Task: estimate the HSE06+D3 result for YHBrI (space group #186) (-1% uniaxial strain along [0001]).
Answer: mean ε_trans 0.034 %

Task: estimate the PET-OMat-S+D3(BJ) (machine-learned potential) result for GaInSc6N8 (space group #160) (remark: without LO-TO splitting).
Answer: maximum zone-center phonon frequency (no LO-TO splitting) 654 cm^-1